[HSE06 ΔSCF on r2SCAN+rVV10 geometries] NH2/NH-terminated a-Si3N4 (4.3 NH2 nm⁻², 4.3 NH nm⁻²), surface N atom (bonded to H and Si, and to C of the adsorbate; donating an H bond to N; 0.6 Å below the adsorbate-free surface's top heavy atom) beside reacted hexafluorobutadiene (split into C4F5 (on N) and F (on Si)), coverage 0.86 per nm² (remark: its lab check passed, but had no case like this; one small patch, and a learned potential made the glass; the surface is metastable, as it has a lower form; other products may be lower): N 1s XPS peak position on a binding-energy scale zeroed at the adsorbate-free surface's vacuum level and calibrated with one measured line = 402.69 eV, ΔEB(N 1s) relative to the substrate line = 1.61 eV
[PBEsol ΔSCF on r2SCAN+rVV10 geometries] α-cristobalite SiO2(101) with 4.9 Q³ silanols/nm², N atom (in C6H18N3Zr; bonded to 2 C and Zr; one of 3 alike) of the adsorbed product of the step O-H* + Zr(NMe2)4 → O-Zr(NMe2)3* + HNMe2, coverage 0.61 per nm² (remark: its lab check passed, but had no case like this; the product may have lower forms): N 1s XPS peak position on a binding-energy scale zeroed at the adsorbate-free surface's vacuum level and calibrated with one measured line = 403.31 eV
[r2SCAN ΔSCF on r2SCAN+rVV10 geometries] hydroxylated (-111) surface of monoclinic HfO2 with 2.3 terminal and 2.3 bridging OH groups per nm², N atom (in C6H17HfN2O; bonded to 2 C and Hf) of the adsorbed product of the step O-Hf(NEtMe)3* + H2O → O-Hf(NEtMe)2(OH)* + HNEtMe (earlier: Hf(NEtMe)4 binds at O-H and loses NEtMe as HNEtMe), coverage 0.76 per nm² (remark: its lab check passed, but had no case like this; the product may have lower forms): N 1s XPS peak position on a binding-energy scale zeroed at the adsorbate-free surface's vacuum level and calibrated with one measured line = 402.63 eV
[RPBE ΔSCF on r2SCAN+rVV10 geometries] Mo(110) slab with a p(2×1) array of O adatoms in threefold-coordinated hollows (½ monolayer), N atom (in C8H24N4Ta; bonded to 2 C and Ta, and to Mo of the surface) of reacted Ta(NMe2)5 (split into C8H24N4Ta (on Mo and O) and C2H6N (on Mo)), coverage 0.89 per nm² (remark: its lab check passed, but had no case like this; other products may be lower): binding energy of the N 1s photoemission line (zero at the Fermi level, calibrated using one measured line) = 398.69 eV
[PBEsol ΔSCF on r2SCAN+rVV10 geometries] bare (0001)-oriented ruthenium surface, N atom (in C6H18N3Ti; bonded to 2 C and Ti) of the adsorbed product of the step Ti(NMe2)4 → Ti(NMe2)3* + NMe2*, coverage 0.99 per nm² (remark: its lab check passed, but had no case like this; the product may have lower forms; the hole is probably overscreened in this small cell): binding energy of the N 1s photoemission line (zero at the Fermi level, calibrated using one measured line) = 397.93 eV
[HSE06 ΔSCF on r2SCAN+rVV10 geometries] Si(100)-2×1 surface saturated with H–Si–Si–OH dimers, all oriented the same way within a row, N atom (in C8H25N4Zr; bonded to H, 2 C and Zr; donating an H bond to O) of reacted Zr(NMe2)4 (turned into C8H25N4Zr (with H from the slab, on O)), coverage 0.85 per nm² (remark: its lab check passed, but had no case like this; other products may be lower): N 1s XPS peak position on a binding-energy scale zeroed at the adsorbate-free surface's vacuum level and calibrated with one measured line = 404.39 eV
[RPBE ΔSCF on r2SCAN+rVV10 geometries] bare CoSi2(111), ending in a Si-Co-Si trilayer, N atom (in C8H24N4Ta; bonded to 2 C and Ta, and to Si of the surface) of reacted Ta(NMe2)5 (split into C8H24N4Ta (on Co and Si) and C2H6N (on Si)), coverage 0.91 per nm² (remark: its lab check passed, but had no case like this; other products may be lower): binding energy of the N 1s photoemission line (zero at the Fermi level, calibrated using one measured line) = 398.77 eV
[r2SCAN ΔSCF on r2SCAN+rVV10 geometries] bare AlN(10-10), surface N atom (bonded to 3 Al, and to Mo of the adsorbate; 0.1 Å above the adsorbate-free surface's top heavy atom) beside reacted MoO2Cl2 (split into ClMoO2 (on Al and N) and Cl (on Al)), coverage 1.08 per nm² (remark: its lab check passed, but had no case like this; other products may be lower): N 1s XPS peak position on a binding-energy scale zeroed at the adsorbate-free surface's vacuum level and calibrated with one measured line = 401.08 eV, ΔEB(N 1s) relative to the substrate line = -0.03 eV, N 1s XPS shift due to initial-state effects, measured from the substrate's own peak = 0.23 eV, ΔBE_final(N 1s) vs. substrate peak = -0.26 eV
[r2SCAN ΔSCF on r2SCAN+rVV10 geometries] amorphous Al2O3 with 7.2 OH per nm², N atom (bonded to 2 C and Si; one of 2 alike) of intact adsorbed SiH(NMe2)3, coverage 0.90 per nm² (remark: its lab check passed, but had no case like this; one small patch, and a learned potential made the glass; the surface is metastable, as it has a lower form): N 1s XPS peak position on a binding-energy scale zeroed at the adsorbate-free surface's vacuum level and calibrated with one measured line = 404.42 eV
[RPBE ΔSCF on r2SCAN+rVV10 geometries] Ir(111) with a quarter monolayer of O adsorbed at fcc hollows in a (2×2) pattern, N atom (bonded to 2 C and Hf, and to Ir of the surface; one of 2 alike) of intact adsorbed Hf(NMe2)4, coverage 0.98 per nm² (remark: its lab check passed, but had no case like this): binding energy of the N 1s photoemission line (zero at the Fermi level, calibrated using one measured line) = 397.87 eV
[RPBE ΔSCF on r2SCAN+rVV10 geometries] bare cubic TaN(100), distorted, surface N atom (bonded to 4 Ta, and to C of the adsorbate; 0.3 Å above the adsorbate-free surface's top heavy atom) beside intact adsorbed acetic acid, coverage 0.65 per nm² (remark: its lab check passed, but had no case like this; the thin slab distorts; the surface is metastable, as it has a lower form; the slab is probably too thin, so it may be 0.4 eV off; at best metastable, as a reacted form is lower): binding energy of the N 1s photoemission line (zero at the Fermi level, calibrated using one measured line) = 398.51 eV, ΔEB(N 1s) relative to the substrate line = 0.06 eV